First-principles data

Q: What does GGA-PBE give for a 2D slab of GeSe (remark: without LO-TO splitting)?
A: The maximum zone-center phonon frequency (no LO-TO splitting) is 230 1/cm.

Q: What does GGA-PBE give for FeNi2 intermetallic (Cmmm, #65) (biaxially strained by +0.75% in the (100) plane)?
A: The distance from iron to the furthest atom in its first coordination sphere is 2.550 Å and the strain perpendicular to the (100) plane is -0.906 %.